Simulation summary

At the r²SCAN level, hexagonal CrTe [P6_3/mmc] shows an incompressibility of 65 GPa.
At the r²SCAN level, monoclinic Os2Si [C2/m] shows an incompressibility of 336 GPa.
At the GGA-PBEsol level, cubic Ir3HoB [Pm-3m] shows an incompressibility of 246 GPa.
At the r²SCAN level, tetragonal In4Pd3MnTi8 [P4/mmm] shows an incompressibility of 112 GPa.
According to r²SCAN, hexagonal Co12Ce2P7 [P-6] has an incompressibility of 203 GPa.
According to r²SCAN+rVV10, tetragonal In2MgTe4 [I-4] has an incompressibility of 28 GPa.
According to r²SCAN, rhombohedral ZrFe5O8 [R3m] has an incompressibility of 178 GPa.
At the r²SCAN+U level, Na2FeAlMo2O10 [P-6m2] shows an incompressibility of 73 GPa.
According to r²SCAN+rVV10, monoclinic Bi2CaO4 [C2/m] has an incompressibility of 56 GPa.
According to r²SCAN, tetragonal Ni2ScSi2 [I4/mmm] has an incompressibility of 155 GPa.
At the r²SCAN level, orthorhombic Co2Fe4Li5As6 [Cmm2] shows an incompressibility of 43 GPa.
According to r²SCAN, tetragonal Rh5CoMg2B2 [P4/mbm] has an incompressibility of 199 GPa.
According to r²SCAN, tetragonal AlMn6Si [P4/mmm] has an incompressibility of 126 GPa.
According to r²SCAN+rVV10, monoclinic TiY4F16 [P2_1] has an incompressibility of 49 GPa.
According to r²SCAN, tetragonal WMn2CuN4 [I-4] has an incompressibility of 143 GPa.
At the r²SCAN+U level, monoclinic FeO [P2_1/c] shows an incompressibility of 100 GPa. Experiment gives FeO (wustite, Fm-3m) a bulk modulus of 153 GPa (isothermal).
According to r²SCAN, monoclinic Al9Mn2 [P2_1/c] has an incompressibility of 75 GPa.
According to r²SCAN+U, ZnV2O4 [I41/a] has an incompressibility of 188 GPa.
According to r²SCAN, MnCo2As [Fm-3m] has an incompressibility of 197 GPa.
At the r²SCAN level, hexagonal Mn4NbHf [P6_3mc] shows an incompressibility of 90 GPa.
According to r²SCAN, orthorhombic AlRhMn6 [Amm2] has an incompressibility of 102 GPa.
According to r²SCAN, monoclinic Zn4O2NF [Pc] has an incompressibility of 121 GPa.
At the r²SCAN level, CaMn2N2 [P-3m1] shows an incompressibility of 115 GPa.
At the r²SCAN+U level, Mg3V5O8 [P42/mmc] shows an incompressibility of 179 GPa.
At the r²SCAN level, rhombohedral CuTlO2 [R-3m] shows an incompressibility of 107 GPa.
At the r²SCAN level, Ti4Fe3RuRh3Sn4 [P-43m] shows an incompressibility of 158 GPa.
At the r²SCAN+U level, monoclinic Fe6MnCo3ZnGeO16 [Cm] shows an incompressibility of 176 GPa.
According to r²SCAN, orthorhombic Cu2Mn [Cmme] has an incompressibility of 125 GPa.
At the r²SCAN level, tetragonal Mn4Hf [I4/m] shows an incompressibility of 78 GPa.
At the r²SCAN+rVV10 level, monoclinic Fe2CuGeC2O4F12 [C2/c] shows an incompressibility of 58 GPa.
At the r²SCAN+D4 level, monoclinic As2Se3 [C2/m] shows an incompressibility of 22 GPa. In the lab, As2Se3 (amorphous) shows a bulk modulus of 14.038 GPa (298 K, isothermal, ultrasonic interferometry).
At the r²SCAN level, orthorhombic Pd3CoCa5LiN2 [Pmm2] shows an incompressibility of 69 GPa.